Simulation summary

Formula; Space group; System; Functional; Remark; Result
4H-SiC; P63mc; Al on Si's site next to Mg on Si's site, 4H polytype, charge 0, spin 3/2, on the hexagonal site of Si and the quasi-cubic site of Si, about Cs symmetry, nucleus: Si with 4 C at 1.86 to 1.89 Å, 3.69 Å from the atom with the most spin, mean of 2 alike; PBEsol on HSE06 geometries; -; Voronoi spin population of the atom 0.009 electrons
germanium (Ge); -; substitutional gold, at the measured lattice, charge -2, spin 1/2, about Cs symmetry, nucleus: Ge with 4 Ge at 2.43 to 2.46 Å, 6.12 Å from the atom with the most spin; DD-PBE0 on HSE06 geometries; sensitive to the k-mesh; Voronoi spin population of the atom 0.015 electrons
monoclinic hafnium(IV) oxide; -; indium–lanthanum defect pair (In_Hf–La_Hf), charge -1, spin 1/2, about C1 symmetry, nucleus: La with 7 O at 2.24 to 2.48 Å, part of the defect, 4.42 Å from the atom with the most spin; r2SCAN on HSE06 geometries; this charge is never the stable one; Voronoi spin population of the atom 0.025 electrons
monoclinic ZrO2; P21/c; Hf on Zr's site next to Ti on Zr's site, charge -1, spin 1/2, about C1 symmetry, nucleus: Ti with 7 O at 2.03 to 2.34 Å, part of the defect and with the most spin; DD-PBE0 on HSE06 geometries; -; Voronoi spin population of the atom 0.896 electrons
tetragonal SrTiO3; I4/mcm; Co on Ti's site, charge -1, spin 2, about C1 symmetry, nucleus: Ti with 6 O at 1.88 to 2.05 Å, 3.89 Å from the atom with the most spin; r2SCAN on HSE06 geometries; "the ground state is unsure; some of the distortion may be the host's own"; Voronoi spin population of the atom 0.013 electrons
alpha-quartz silicon(IV) oxide; P3221, No. 154; technetium replacing silicon, charge 0, spin 1/2, about C2 symmetry, nucleus: Tc with 4 O at 1.85 to 1.86 Å, part of the defect and with the most spin; DD-PBE0 on HSE06 geometries; the ground state is unsure; Voronoi spin population of the atom 0.779 electrons
magnesium monoxide (MgO); -; nickel replacing magnesium, charge +1, spin 1/2, about D4h symmetry, nucleus: Ni with 6 O at 1.94 to 2.13 Å, part of the defect and with the most spin; PBEsol on HSE06 geometries; -; Voronoi spin population of the atom 0.734 electrons
hafnium zirconate (HfZrO4); Pc, No. 7; fluorine–tantalum defect pair (F_O–Ta_Hf), polar orthorhombic phase, Hf and Zr in alternate (001) planes, charge -1, spin 1/2, on the O site with 2 Hf and 2 Zr at a mean 2.19 Å, about C1 symmetry, nucleus: Ta with 6 O at 1.99 to 2.42 Å and 1 Zr at 2.91 Å, part of the defect and with the most spin; r2SCAN on HSE06 geometries; this charge is never the stable one; Voronoi spin population of the atom 0.547 electrons
α-Al2O3; R-3c; Cl on O's site next to Si on Al's site, charge +1, spin 1/2, about C1 symmetry, nucleus: Si with 3 O at 1.68 to 1.73 Å and 1 Cl at 2.38 Å, part of the defect and with the most spin; HSE06; this charge is never the stable one; "Voronoi spin population of the atom 0.517 electrons; s-orbital spin population in the atom's PAW sphere 0.232 electrons; p-orbital spin population in the atom's PAW sphere 0.148 electrons; d-projected spin magnetization within the atom's PAW sphere 0.010 electrons"
β-trisilicon tetranitride; -; boron–titanium defect pair (B_Si–Ti_Si), charge 0, spin 1/2, about Cs symmetry, nucleus: Si with 4 N at 1.73 to 1.74 Å, 3.36 Å from the atom with the most spin, mean of 2 alike; HSE06; -; "Voronoi spin population of the atom 0.000 electrons; p-orbital spin population in the atom's PAW sphere -0.001 electrons; d-projected spin magnetization within the atom's PAW sphere 0.001 electrons"
beta-gallium sesquioxide; -; osmium replacing gallium, charge +1, spin 1, on the Ga site with 6 O at a mean 2.00 Å, about Cs symmetry, nucleus: Os with 6 O at 1.96 to 2.06 Å, part of the defect and with the most spin; r2SCAN on HSE06 geometries; -; Voronoi spin population of the atom 1.442 electrons
rutile tin(IV) oxide; P42/mnm, No. 136; indium replacing tin, charge +1, spin 1, about C2v symmetry, nucleus: Sn with 6 O at 2.06 to 2.07 Å, 3.73 Å from the atom with the most spin, mean of 2 alike; HSE06; -; Voronoi spin population of the atom 0.000 electrons
elemental silicon (Si); -; selenium–tellurium defect pair (Se_Si–Te_Si), charge +1, spin 1/2, about C3v symmetry, nucleus: Si with 3 Si at 2.33 to 2.35 Å and 1 Te at 2.57 Å, 4.83 Å from the atom with the most spin, mean of 3 alike; DD-PBE0 on HSE06 geometries; "probably depends on the cell's size; sensitive to the k-mesh"; Voronoi spin population of the atom 0.014 electrons
gallium monoarsenide (GaAs); -; tellurium–vacancy defect pair (Te_As–V_Ga), charge 0, spin 1, about C3v symmetry, nucleus: Ga with 4 As at 2.45 to 2.46 Å, 4.85 Å from the atom with the most spin, mean of 3 alike; PBEsol on HSE06 geometries; "the ground state is unsure; probably depends on the cell's size"; Voronoi spin population of the atom 0.001 electrons
gallium monophosphide (GaP); -; titanium replacing gallium, charge -1, spin 1, about Td symmetry, nucleus: Ga with 4 P at 2.33 to 2.37 Å, 3.87 Å from the atom with the most spin, mean of 12 alike; r2SCAN on HSE06 geometries; -; Voronoi spin population of the atom 0.015 electrons
hafnon (hafnium(IV) silicate); -; silicon–vacancy defect pair (Si_Hf–V_O), charge +1, spin 1/2, about Cs symmetry, nucleus: O with 1 Si at 1.63 Å and 2 Hf at 2.09 to 2.31 Å, 3.27 Å from the atom with the most spin, mean of 2 alike; r2SCAN on HSE06 geometries; this charge is never the stable one; Voronoi spin population of the atom 0.019 electrons